First-principles data

With r2SCAN+rVV10, we obtain for I4/mmm In(101) on P213 CoSi(110), fit 3 a work of interfacial separation of 1.68 J m-2, a shortest interatomic distance across the interface of 2.60 angstrom and a ΔΦ (In relative to CoSi) of -1.14 eV.
With r2SCAN+rVV10 with HSE06 band edges, we obtain for the orthorhombic Sr<sub>2</sub>SnS<sub>4</sub>(100)/tetragonal CuGaS<sub>2</sub>(110) interface a valence-band edge of Sr<sub>2</sub>SnS<sub>4</sub> above that of CuGaS<sub>2</sub> of -1.31 eV and a conduction-band edge of Sr<sub>2</sub>SnS<sub>4</sub> above that of CuGaS<sub>2</sub> of 0.0895 eV.
With r2SCAN+rVV10 with HSE06 band edges, we obtain for 1L HfSe<sub>2</sub>/AuIn<sub>2</sub>(111) (remark: this method failed a lab check: a barrier's change between two contacts, against spectra) an n-type Schottky barrier of 0.218 eV and a p-type Schottky barrier of 0.918 eV.
Calculations on P63/mmc Os(0001) on Fd-3m MgAl2O4(111), fit 2 with r2SCAN+rVV10 with HSE06 band edges (remark: this method failed a lab check: a barrier's change between two metals on one substrate) yield an n-type Schottky barrier of 2.61 eV and a p-type Schottky barrier of 4.66 eV.